Calculations on a neutral missing Hf atom in intermetallic Sc3Hf3MnBi2 [P-62m, no. 189] (27-atom cell) with mBEEF yield an electronic density of states near the Fermi level (within about 0.4 eV) of 0.753 states/eV per atom, a spin polarisation in the vicinity of the Fermi level of 12.67 %, a net spin magnetic moment per cell of 4.004 μB and a maximum local spin moment of 2.676 μB.

Calculations on barium aluminum phosphide (Ba5Al5P) [P-6m2, no. 187] with HISS yield an electronic density of states near the Fermi level (within about 0.4 eV) of 0.274 states/eV per atom.

With r2SCAN meta-GGA, we obtain for a neutral missing Ti atom in titanium chromium gallium sulfide (Ti2Cr2GaS8) [Imm2, no. 44] (26-atom cell) (remark: doubtful: the average over energy may be far from the value at the Fermi level itself, and can even change the other way) an electronic density of states near the Fermi level (within about 0.4 eV) of 0.126 states/eV per atom and a spin polarisation in the vicinity of the Fermi level of 62.21 %.

With r²SCAN-L, we obtain for Rh2Zn4GeSi [P-6m2] (remark: doubtful: the average over energy may be far from the value at the Fermi level itself, and can even change the other way) an electronic density of states near the Fermi level (within about 0.4 eV) of 0.202 states/eV per atom.